We ran r2SCAN+rVV10 on interstitial Ag in Sn3Cd4PbLi8Te16 in No. 6 (remark: with one Li atom pushed out of its site, may include the filling of a band) and found that its binding energy E_b of one inserted Ag atom is -0.33 eV.

When interstitial Ag in HfMgSe3 in No. 70 is calculated with r2SCAN+rVV10 (remark: in a cell of 20 atoms, may include the filling of a band), the binding energy E_b of one inserted Ag atom is -1.33 eV.

When interstitial Ag in In4Se5S in No. 119 is calculated with r2SCAN+rVV10 (remark: may include the filling of a band), the binding energy E_b of one inserted Ag atom is 0.15 eV.

When interstitial Ag in HfTlF7 in No. 4 is calculated with r²SCAN (remark: in a cell of 18 atoms), the binding energy E_b of one inserted Ag atom is -0.29 eV and the ΔV_rel(Ag_i) is 22.5 Å^3.